First-principles data

magnesium nitrate (Pa-3, No. 205)
functional: r2SCAN
bulk modulus: 42 GPa

Ag3Ga2AlSe6 (I-4, No. 82)
functional: r2SCAN
bulk modulus: 58 GPa